Computed values

| Crystal | System | Method | Remark | ¹⁷O quadrupole coupling constant (C_Q) [MHz] | Electric-field-gradient (EFG) asymmetry η |
|---|---|---|---|---|---|
| amorphous InGaZnO4 generated with a cooling rate of 3 K/ps | O atom (neighbours Ga at 1.84 Å (which has 4 O), Ga at 1.91 Å (5 O), Zn at 2.09 Å (4 O), In at 2.65 Å (6 O); 2.54 Å from the defect) at interstitial H (charge -1; as H on metal; nearest metals Zn at 1.8 Å, Zn at 2.0 Å, Ga at 2.0 Å, Ga at 2.8 Å and Zn at 3.1 Å) | DFT (r2SCAN) | such values missed their lab check; a learned potential made the glass; usually not the lowest form at this charge | -3.35 | 0.78 |